Simulation summary

According to DD-PBE0 on HSE06 geometries, sulfur substituting for oxygen paired with barium substituting for hafnium (S(O)–Ba(Hf)) in monoclinic hafnium(IV) oxide (net charge +1, electron spin 1/2, host O site with 3 bonds to Hf averaging 2.08 Å, symmetry close to C1) (remark: this charge is never the stable one) has a summed spin population Σρ(Ba) of 0.03 electrons, a summed spin population Σρ(Hf) of 0.01 electrons, a summed spin population Σρ(O) of 0.47 electrons and a summed spin population Σρ(S) of 0.50 electrons.